{"formula": "amorphous Ga-Zn mixed oxide with a molar Ga-to-Zn ratio of 1:1", "case": "Zn atom (bonded to 4 O; 3.66 Å from the defect) at an O vacancy (charge +2; the missing O was bonded to 2 Ga and 1 Zn; nearest metals Zn at 1.6 Å, Ga at 2.2 Å, Ga at 2.6 Å, Zn at 3.2 Å and Ga at 3.3 Å)", "xc": "HSE06 on r2SCAN geometries", "remark": "such values missed their lab check; a learned potential made the glass; includes a lasting rearrangement of the glass", "zinc-67 quadrupolar coupling C_Q [MHz]": 40.7}
{"formula": "amorphous In-Zn mixed oxide with a molar In-to-Zn ratio of 1:5", "case": "Zn atom (neighbours O at 1.91, 1.93 and 1.98 Å; H at 1.80 Å; nearest metal Zn at 2.75 Å; 1.8 Å from the defect) at an O vacancy holding two H (charge +2; as one H on metal and a hydroxyl; the missing O was bonded to 4 Zn; nearest metals Zn at 1.7 Å, Zn at 2.0 Å, Zn at 2.2 Å, Zn at 2.6 Å and In at 3.1 Å)", "xc": "r²SCAN", "remark": "such values missed their lab check; a learned potential made the glass; includes a lasting rearrangement of the glass", "zinc-67 quadrupolar coupling C_Q [MHz]": 22.6, "η (EFG)": 0.17}
{"formula": "amorphous Ga-Zn mixed oxide with a molar Ga-to-Zn ratio of 1:2", "case": "Zn atom (bonded to 4 O; 3.54 Å from the defect) at an O vacancy with one H 2.4 Å away (charge -1; as H on metal; the missing O was bonded to 1 Ga and 3 Zn; the metals nearest to the vacant site are Zn at 1.6 Å, Ga at 1.8 Å, Zn at 2.0 Å, Zn at 2.5 Å and Zn at 3.5 Å)", "xc": "r²SCAN", "remark": "such values missed their lab check; a learned potential made the glass; metals trap two of the electrons, and in HSE06 such forms are almost never as stable as charge +1", "zinc-67 quadrupolar coupling C_Q [MHz]": -20.4, "η (EFG)": 0.36}
{"formula": "amorphous In-Zn mixed oxide with a molar In-to-Zn ratio of 1:3", "case": "Zn atom (bonded to 4 O; 3.82 Å from the defect) at interstitial H (charge +1; as a hydroxyl; nearest metals Zn at 2.4 Å, Zn at 2.5 Å, In at 2.6 Å, In at 2.9 Å and Zn at 2.9 Å)", "xc": "HSE06 on r2SCAN geometries", "remark": "such values missed their lab check; a learned potential made the glass; includes a lasting rearrangement of the glass", "zinc-67 quadrupolar coupling C_Q [MHz]": 20.7}
{"formula": "amorphous In-Ga-Zn oxide (In:Ga:Zn = 2:1:3)", "case": "Zn atom (bonded to 4 O; 3.00 Å from the defect) (the higher in coupling of 2 such) at interstitial H (charge -1; as a hydroxyl; nearest metals In at 2.5 Å, In at 2.5 Å, Zn at 2.9 Å, In at 2.9 Å and Zn at 3.0 Å)", "xc": "LAK on r2SCAN geometries", "remark": "such values missed their lab check; a learned potential made the glass; metals trap two of the electrons, and in HSE06 such forms are almost never as stable as charge +1; includes a lasting rearrangement of the glass", "zinc-67 quadrupolar coupling C_Q [MHz]": 27.9}
{"formula": "amorphous In-Zn mixed oxide with a molar In-to-Zn ratio of 1:2", "case": "Zn atom (neighbours O at 1.94, 1.98 and 1.99 Å; H at 1.67 Å; nearest metal Zn at 2.98 Å; 1.67 Å from the defect) at an O vacancy holding one H (charge -1; as H on metal; the missing O was bonded to 3 In and 1 Zn; nearest metals In at 2.2 Å, In at 2.2 Å, Zn at 2.3 Å, In at 2.3 Å and In at 3.1 Å)", "xc": "LAK on r2SCAN geometries", "remark": "such values missed their lab check; a learned potential made the glass; it may ionize in a larger cell; metals trap two of the electrons, and in HSE06 such forms are almost never as stable as charge +1", "zinc-67 quadrupolar coupling C_Q [MHz]": 24.5, "η (EFG)": 0.35}
{"formula": "amorphous Ga-Zn mixed oxide with a molar Ga-to-Zn ratio of 2:1", "case": "Zn atom (bonded to 3 O and 1 H; to 4 O without the defect; 1.67 Å from the defect) at interstitial H (charge -1; as H on metal; nearest metals Zn at 1.6 Å, Zn at 1.7 Å, Zn at 2.8 Å, Ga at 3.0 Å and Zn at 3.1 Å)", "xc": "HSE06 on r2SCAN geometries", "remark": "such values missed their lab check; a learned potential made the glass; usually not the lowest form at this charge; the sign means little, as η is near 1", "zinc-67 quadrupolar coupling C_Q [MHz]": -19.7}
{"formula": "amorphous multicomponent oxide with In, Ga and Zn cations in a mole ratio of 1:3:2", "case": "Zn atom (bonded to 4 O at 1.93 to 2.00 Å), defect-free, quenched sample 6", "xc": "HSE06 on r2SCAN geometries", "remark": "such values missed their lab check; a learned potential made the glass", "zinc-67 quadrupolar coupling C_Q [MHz]": 22.4}
{"formula": "amorphous multicomponent oxide with In, Ga and Zn cations in a mole ratio of 1:1:2", "case": "Zn atom (neighbours O at 1.93, 1.99 and 2.02 Å; H at 1.68 Å; nearest metal In at 3.09 Å; 1.68 Å from the defect) at an O vacancy holding one H (charge -1; as H on metal; the missing O was bonded to 2 In and 2 Zn; nearest metals Zn at 1.9 Å, In at 2.1 Å, Zn at 2.7 Å, In at 3.0 Å and Ga at 3.2 Å)", "xc": "HSE06 on r2SCAN geometries", "remark": "such values missed their lab check; a learned potential made the glass; metals trap two of the electrons, and in HSE06 such forms are almost never as stable as charge +1", "zinc-67 quadrupolar coupling C_Q [MHz]": -20.8, "η (EFG)": 0.32}
{"formula": "amorphous multicomponent oxide with In, Ga and Zn cations in a mole ratio of 4:2:3", "case": "Zn atom (bonded to 4 O; 2.33 Å from the defect) at an O vacancy with one H 3.4 Å away (charge -1; as H on metal; the missing O was bonded to 1 In, 1 Ga and 2 Zn; the metals nearest to the vacant site are In at 1.4 Å, In at 2.1 Å, In at 2.1 Å, Zn at 3.0 Å and Ga at 3.4 Å)", "xc": "r²SCAN", "remark": "such values missed their lab check; a learned potential made the glass; metals trap two of the electrons, and in HSE06 such forms are almost never as stable as charge +1", "zinc-67 quadrupolar coupling C_Q [MHz]": 31.8, "η (EFG)": 0.48}
{"formula": "amorphous multicomponent oxide with In, Ga and Zn cations in a mole ratio of 1:3:6", "case": "Zn atom (neighbours O at 1.86, 1.92, 1.98 and 1.99 Å; nearest metal Zn at 2.98 Å; 2.44 Å from the defect) at interstitial H (charge +1; as a hydroxyl; nearest metals Zn at 2.4 Å, Zn at 2.4 Å, Zn at 2.5 Å, Ga at 2.6 Å and Zn at 2.6 Å)", "xc": "LAK on r2SCAN geometries", "remark": "such values missed their lab check; a learned potential made the glass", "zinc-67 quadrupolar coupling C_Q [MHz]": -20.1, "η (EFG)": 0.49}
{"formula": "InGaZnO4 with an amorphous structure", "case": "Zn atom (bonded to 4 O; 3.36 Å from the defect) at an O vacancy (charge +2; the missing O was bonded to 2 Ga and 1 Zn; nearest metals Zn at 2.1 Å, Ga at 2.4 Å, Zn at 2.9 Å, Ga at 2.9 Å and In at 3.1 Å)", "xc": "HSE06 on r2SCAN geometries", "remark": "such values missed their lab check; a learned potential made the glass", "zinc-67 quadrupolar coupling C_Q [MHz]": -17.9}